We ran non-spin-polarized r²SCAN+rVV10//rev-vdW-DF2 on CH3CH(a) → CH3(a) + CH(a) at the HfSi(210) surface (remark: the same calculation in rev-vdW-DF2 missed its lab check; these minima needn't be the lowest) and found that its forward activation energy from the local minimum immediately preceding the transition state is 1.640 eV and its reverse barrier height measured from the first local minimum past the saddle point is 0.549 eV. When the reaction CH2OH* → CH2* + OH* on ε-TaN(10-11) is calculated with non-spin-polarized r²SCAN+rVV10//rev-vdW-DF2 in VASP (remark: the same calculation in rev-vdW-DF2 missed its lab check; these minima needn't be the lowest), the forward activation energy from the local minimum immediately preceding the transition state is 0.461 eV and the reverse barrier height measured from the first local minimum past the saddle point is 1.306 eV. When the reaction SiH2F2* → SiH2F* + F* on Mo(110) is calculated with non-spin-polarized r²SCAN+rVV10//rev-vdW-DF2 (remark: the same calculation in rev-vdW-DF2 missed its lab check; these minima needn't be the lowest), the forward activation energy from the local minimum immediately preceding the transition state is 0.553 eV and the reverse barrier height measured from the first local minimum past the saddle point is 0.534 eV. We ran non-spin-polarized r²SCAN+rVV10//rev-vdW-DF2 on CHCC(a) → CH(a) + C2(a) at the CoSi(100) surface (remark: the same calculation in rev-vdW-DF2 missed its lab check; these minima needn't be the lowest) and found that its forward activation energy from the local minimum immediately preceding the transition state is 1.018 eV and its reverse barrier height measured from the first local minimum past the saddle point is 0.513 eV.